Computed values

DFT-HSE06 gives Pt2ZrS4Se2 in P3m1 a threshold energy for strong absorption (10 per micrometer) of 1.876 eV, a 589 nm reflectivity of 46.31 %, a refractive index at a wavelength of 589 nm of 5.040, an extinction coefficient at 589 nm of 1.035, a refractive index at a wavelength of 193 nm of 2.297 and an extinction coefficient at 193 nm of 1.623.

GW (G0W0@HSE06) predicts that ordered GeSe0.25Te0.75 in Pm (+1.6% uniaxial deformation along [100]) has a calculated min. direct gap of 0.479 eV.